PBE0 predicts that Ni substituting for Zn (site 2 of 6) in MgZn3O4 [Pm] (1 in 12) has a net spin moment of the cell of 2 μB and a largest spin moment on one atom of 1.733 μB.

PBE gives a neutral native Co interstitial (Co_i) in skutterudite CoAs3 (simulation box of 32 atoms) a net spin moment of the cell of 0.921 μB and a largest spin moment on one atom of 0.505 μB.

TPSS gives a neutral Ti vacancy (site 2 of 2) in HfTi2GeO8 [Cmm2] (24-atom cell) (remark: doubtful: the moment doesn't fit the electron count, so bands are partly filled on this k-mesh) a net spin moment of the cell of 2.394 μB and a largest spin moment on one atom of 0.247 μB.

PBE+D3(BJ) predicts that S substituting for Br (SBr) in InOBr [Pmmn] (25% S substitution) has a net spin moment of the cell of 1 μB and a largest spin moment on one atom of 0.446 μB.

WC gives a neutral N vacancy (VN) in wurtzite AlN (36-atom supercell at -0.5% (0001) epitaxial strain) a net spin moment of the cell of 0.998 μB and a largest spin moment on one atom of 0.092 μB.

PBEsol gives Nb substituting for Zr (NbZr) (site 1 of 3) in ZrSiC2 [P3m1] (8.33% Nb substitution) (remark: doubtful) a net spin moment of the cell of 0.245 μB and a largest spin moment on one atom of 0.033 μB.

PBE predicts that a neutral Sb vacancy (next to 2 Al and 2 Ga) in Ga2Al2PSb3 [P-4m2] (32-atom cell) (remark: doubtful) has a net spin moment of the cell of 0.197 μB and a largest spin moment on one atom of 0.049 μB.

LDA gives a neutral H interstitial in zinc-blende ZnS [F-43m] (32-atom cell) a net spin moment of the cell of 0.993 μB and a largest spin moment on one atom of 0.342 μB.

WC predicts that neutral H in an interstitial position (H_i) in K6Si2O7 [P2_1/c] (simulation box of 30 atoms) has a net spin moment of the cell of 0.993 μB and a largest spin moment on one atom of 0.440 μB.

PBE gives Al substituting for Ge (AlGe) in α-cristobalite GeO2 (site fraction 1/8) (remark: doubtful) a net spin moment of the cell of 0.000 μB and a largest spin moment on one atom of 0.000 μB.

PBEsol+D3(BJ) predicts that a neutral In vacancy (VIn) (site 1 of 2) in InS [P-6m2] (simulation box of 32 atoms) (remark: doubtful) has a net spin moment of the cell of 0.332 μB and a largest spin moment on one atom of 0.070 μB.

r2SCAN gives a neutral In vacancy (site 5 of 5) in In5P2As3 [Cm] (30-atom cell) (remark: doubtful: the moment doesn't fit the electron count, so bands are partly filled on this k-mesh) a net spin moment of the cell of 1.34 μB and a largest spin moment on one atom of 0.197 μB.

r²SCAN+D3(BJ) predicts that As substituting for Se (AsSe) (site 2 of 2) in ordered InTe0.25Se0.5S0.25 [P3m1] (site fraction 1/8) (remark: doubtful: the moment doesn't fit the electron count, so bands are partly filled on this k-mesh) has a net spin moment of the cell of 0.686 μB and a largest spin moment on one atom of 0.080 μB.

LDA gives P substituting for S (PS) (next to 3 Mo) in ordered W0.5Mo0.5S2 [P-6m2] (25% P substitution) (remark: doubtful) a net spin moment of the cell of 0.099 μB and a largest spin moment on one atom of 0.062 μB.

PBEsol gives a neutral Mn vacancy in MnS [R-3m] (28-atom cell) (remark: doubtful: the moment doesn't fit the electron count, so bands are partly filled on this k-mesh) a net spin moment of the cell of 4.167 μB and a largest spin moment on one atom of 4.014 μB.

WC predicts that Ag substituting for Cd (AgCd) (site 3 of 5) in ordered CdSe0.4Te0.6 [Cm] (site fraction 1/15) (remark: doubtful) has a net spin moment of the cell of 0.487 μB and a largest spin moment on one atom of 0.084 μB.